Simulation summary

r2SCAN gives SnPdPtMg [F-43m, #216] a formation energy of -0.68 eV/atom.

PET-OMat-S (machine-learned potential) predicts that Ru3Ir [Pmm2] has a formation energy of -0.04 eV/atom.

MACE-MPA-0 (machine-learned potential) gives HfLi$_3$NaS$_4$ [P-43m, #215] a formation energy of -1.35 eV/atom.

PET-MAD-S 1.6 (machine-learned potential) predicts that tetragonal CaScTaCu<sub>2</sub> [#119] (remark: doubtful: it relaxed to a cell whose proportions differ from the given one's by over 8%) has a formation energy of 0.21 eV/atom.

r2SCAN+rVV10 gives CsVTe2 [C2/c] a formation energy of -0.82 eV/atom.

vdW-DF-cx gives Mg2Ga2O5 [R3m] (remark: doubtful: it includes the strain energy of another functional's geometry) a formation energy of -2.29 eV/atom.

vdW-DF3-opt2 gives Pd$_2$ScY [Fm-3m, #225] a formation energy of -0.89 eV/atom.

PET-OMAD-S (machine-learned potential) gives Al2NP [Cm] a formation energy of -0.83 eV/atom.